Formula & Space group & Case & Theory & Remark & Result & experiment \\
\hline
trigonal SrGeSi4 & P-3m1 & - & r²SCAN & - & luminous transmittance in daylight (10 nm film) 31 %; localised surface plasmon Q factor (−ε1/ε2) for 250 nm light 0.67; reflectance R at λ = 250 nm 61 %; reflectance contrast between polarisations at 250 nm 12 points & - \\
orthorhombic Li3Be3As2P & Cmcm & - & HSE & - & theoretical bandgap 2.0 eV & - \\
monoclinic aluminum oxide Al32O47 & P2 & - & r²SCAN & - & magnetic moment 0.0 μ_B/atom & - \\
hexagonal Li3O(NO3) & P63/mmc & - & r2SCAN+rVV10 & - & V/N 10 Å3/atom & - \\
tetragonal Li4CaLaInTe2 & P4/nmm & - & r²SCAN & the magnetic order is undecided & largest site-resolved magnetic moment 0.08 Bohr magnetons; saturation magnetization 0.03 T; absolute spin polarisation at the Fermi level 18 % & - \\
rhombohedral Ir4Ge3Sb6Te3 & R-3 & (01-12)-oriented surface & r²SCAN & may be polar & surface energy 1.1 J m-2 & - \\
cubic Nb4Ni8Zn3Al intermetallic & Pm-3m & - & r²SCAN & - & density 8.51 g cm⁻³; decomposition energy (negative if stable) 29 meV per atom; cohesive energy per atom 4.72 eV/atom; D(EF) 0.93 per eV per atom & - \\
monoclinic tin tantalum oxide Sn2Ta2O9 & C2/c & - & r²SCAN & - & V/N 12 Å3/atom & - \\
monoclinic LiAg3Si2O6 & P21 & - & r2SCAN+rVV10 & - & V/N 12 Å3/atom & - \\
trigonal AlSiP & P3m1 & - & r2SCAN+rVV10 & - & ΔHf -0.4 eV/atom & - \\
TlBaLaSc2Se2S4 & Cc & - & HSE & - & theoretical Eg^dir 2.34 eV & - \\
tetragonal Li21Cr6Mn2Si16H2F17 & I4/mmm & - & r²SCAN & - & density 3.54 g cm⁻³; decomposition energy (negative if stable) 31 meV per atom; cohesive energy per atom 4.21 eV/atom; D(EF) 0.02 per eV per atom & - \\
tolbachite (cupric chloride) & - & - & r²SCAN & - & ΔHf -0.8 eV/atom & formation enthalpy = -220.1 kJ/mol (298 K) \\
tetragonal Co2Pt3 intermetallic & I4/mmm & - & r²SCAN & - & density 16.98 g cm⁻³; decomposition energy (negative if stable) 3 meV per atom; cohesive energy per atom 5.44 eV/atom; D(EF) 0.68 per eV per atom & - \\
tetragonal AgInSiSe4 & I-4 & (103)-oriented surface & r2SCAN+rVV10 & - & surface energy 0.5 J m-2 & - \\
tetragonal protactinium cobalt carbide PaCoC2 & P4/nmm & - & r2SCAN, Reuss's bound at 300 K & - & r2SCAN Reuss-averaged bulk modulus at 300 K 247.4 GPa & - \\
orthorhombic ZrSi2 (zirconium disilicide) & Cmcm & - & r²SCAN & - & ΔHf -0.7 eV/atom & formation enthalpy = -159.4 kJ/mol (orthorhombic, 298 K) \\
kyanite (Al2SiO5) & - & temperature: 300 & Boltzmann equation in PET-MAD, on a structure that the potential relaxed and DFT didn't & - & coherence fraction κC/κL at 300 K (MLIP, BTE) 3.94 %; proportion of heat-carrying phonon scattering due to 4-phonon interactions at 300 K (Peierls-Boltzmann equation, machine-learning force field) 2.4 %; mean free path above which phonons carry half of the heat at 300 K (Boltzmann transport, machine-learned potential) 61.0 nm; BTE-calculated a-axis lattice thermal conductivity κL at T = 300 K using a machine learning potential (MLP) 19.82 W/mK; BTE-calculated LTC along the b axis at 300 K using a machine-learning force field (MLFF) 21.96 W/mK; c-axis κ_lat at 300 K from Boltzmann transport with a machine-learned force field 22.03 W/mK & thermal conductivity = 14.2 W/(m K) (kyanite, polycrystal, 298 K), thermal conductivity = 14.16 W/(m K) (kyanite, 293 K) \\
monoclinic potassium thallium copper oxide KTl3Cu4O4 & C2 & - & r2SCAN+U & - & V/N 19 Å3/atom & - \\
triclinic BaGa2SiS6 & P1 & - & r²SCAN & - & largest squared coupling factor of the longitudinal thickness mode 3.9 %; highest longitudinal piezoelectric charge constant 13.5 pC/N; highest longitudinal piezoelectric stress constant 0.60 C m⁻²; max. clamped-film piezoelectric constant e31,f 0.35 C m⁻²; maximum longitudinal piezoelectric voltage coefficient 124.0 mV m/N; highest thin-film figure of merit for energy harvesting (e31,f²/ε) 1.1 GPa & - \\
cubic iron beryllium silicide FeBe2Si & F-43m & - & r²SCAN & - & magnetic moment 0.0 μ_B/atom & - \\
tetragonal hafnium manganese cobalt boride Hf2MnCo5B2 & P4/mbm & - & r²SCAN & - & ΔHf -0.5 eV/atom & - \\
trigonal Tc4Os4CN & P3m1 & - & r²SCAN & - & ΔHf -0.1 eV/atom & - \\
rhombohedral titanium niobium oxide TiNb3O6 & R-3 & (21-31)-oriented surface & r²SCAN & - & surface energy 1.1 J m-2 & - \\